Simulation summary

ZnPd2In [Fm-3m] by DFT-PBEsol → density of states within about 0.2 eV of the Fermi level 0.368 states/eV per atom, mean Fermi velocity 9.652 10⁵ m/s, shear modulus (Hill average) 22.24 GPa, Young's modulus (Hill average) 63.61 GPa, elastic constant C11 154.9 GPa, elastic constant C12 149.8 GPa
Li7Ni2 [P-31m], at the lattice parameters of Li7Au2 by DFT (LDA) → density of states within about 0.2 eV of the Fermi level 0.632 states/eV per atom
PtNi2Ge4 [R-3m] by DFT-PBEsol → density of states within about 0.2 eV of the Fermi level 0.340 states/eV per atom
LaSn [Cmcm], +1.5% shear deformation between [100] and [010] by DFT-HSE06 → density of states within about 0.2 eV of the Fermi level 0.586 states/eV per atom, mean Fermi velocity 4.239 10⁵ m/s
Mo2In2C [P63/mmc], biaxially strained by +2% in the (0001) plane by DFT-r2SCAN → density of states within about 0.2 eV of the Fermi level 0.531 states/eV per atom, energy relative to the unstrained cell 10.80 meV/atom, mean in-plane stress, positive in tension 5.019 GPa
PbO2 [Fm-3m], at 4.5 GPa by rSCAN → density of states within about 0.2 eV of the Fermi level 0.222 states/eV per atom, mean Fermi velocity 2.166 10⁵ m/s
CrRh5 [P4/mmm], uniaxial [100] strain of +2.4% by DFT-r2SCAN → density of states within about 0.2 eV of the Fermi level 1.122 states/eV per atom, energy relative to the unstrained cell 9.361 meV/atom, uniaxial stress, positive in tension 9.392 GPa
TiMo2Cu [P4mm] by vdW-DF3-opt2 → density of states within about 0.2 eV of the Fermi level 0.907 states/eV per atom, mean Fermi velocity 2.523 10⁵ m/s
Mo5Cr [C2/m], -1% uniaxial strain along [010] by DFT-r2SCAN → density of states within about 0.2 eV of the Fermi level 0.579 states/eV per atom, energy relative to the unstrained cell 1.991 meV/atom, uniaxial stress, positive in tension -4.156 GPa
Heusler Ni2CuSn, +4.5% shear deformation between [110] and [001] by HSEsol → density of states within about 0.2 eV of the Fermi level 0.356 states/eV per atom, mean Fermi velocity 9.241 10⁵ m/s, energy relative to the unstrained cell 8.505 meV/atom, shear stress 4.803 GPa
CoPd5 [R32] by OFR2 → density of states within about 0.2 eV of the Fermi level 1.252 states/eV per atom, spin polarisation near the Fermi level -53.27 %, largest spin moment on one atom 2.253 μB
Hf3Ni3Ge2Si [P-62m] by vdW-DF-cx → density of states within about 0.2 eV of the Fermi level 0.506 states/eV per atom
SnTe3 [P21/m], at the lattice parameters of FeTe3 by rev-vdW-DF2 → density of states within about 0.2 eV of the Fermi level 0.490 states/eV per atom
TiNb3Ga4 [Pmm2], biaxially strained by +3% in the (001) plane by DFT-HSE06 → density of states within about 0.2 eV of the Fermi level 0.358 states/eV per atom
In2HgTe2 [P21/m] by SCAN+rVV10 → density of states within about 0.2 eV of the Fermi level 0.358 states/eV per atom
Mo2RuCo5 [Amm2] by revTPSS (remark: doubtful: a missing or small moment may come from starting with too little spin, or none) → density of states within about 0.2 eV of the Fermi level 0.918 states/eV per atom
Mn4NiC2As [P-6m2], biaxially strained by +1.6% in the (11-20) plane, cell otherwise fixed by HISS → density of states within about 0.2 eV of the Fermi level 0.372 states/eV per atom, spin polarisation near the Fermi level -26.53 %, largest spin moment on one atom 3.206 μB
Sc2SbSe [R-3m], biaxially strained by -3.6% in the (11-20) plane, cell otherwise fixed by DFT-r2SCAN → density of states within about 0.2 eV of the Fermi level 0.445 states/eV per atom, mean Fermi velocity 5.278 10⁵ m/s, energy relative to the unstrained cell 37.38 meV/atom, mean in-plane stress, positive in tension -7.946 GPa
CaTiN2 [I41/amd] by DFT-PBEsol → density of states within about 0.2 eV of the Fermi level 0.048 states/eV per atom
AuSb [P21/m] by WC → density of states within about 0.2 eV of the Fermi level 0.428 states/eV per atom, mean Fermi velocity 10.37 10⁵ m/s
Hf4Pd [Fmmm], at the lattice parameters of Ta4Pd by DFT-PBEsol → density of states within about 0.2 eV of the Fermi level 1.163 states/eV per atom
SnSiP2 [I-42d] by DFT-PBEsol → density of states within about 0.2 eV of the Fermi level 0.119 states/eV per atom
ErSeI [Pmmn] by MS-B86bl (remark: not the ground state) → density of states within about 0.2 eV of the Fermi level 1.123 states/eV per atom, spin polarisation near the Fermi level -94.98 %, largest spin moment on one atom 2.781 μB
CrNb2CN2 [I4/mmm] by DFT-HSE06 → density of states within about 0.2 eV of the Fermi level 0.316 states/eV per atom, spin polarisation near the Fermi level 18.68 %, largest spin moment on one atom 2.519 μB